Calculated properties

- monoclinic HfO₂ [No. 14], complex of silicon incorporated on the hafnium sublattice and zirconium incorporated on the hafnium sublattice, charge +1, spin 1/2, about C1 symmetry, nucleus: O with 1 Si at 1.78 Å, 1 Hf at 2.39 Å and 1 Zr at 2.52 Å, 2.18 Å from the atom with the most spin: r2SCAN on HSE06 geometries quadrupole coupling eQVzz/h of ¹⁷O 6.96 MHz, net spin on the atom (in its Voronoi cell) 0.434 electrons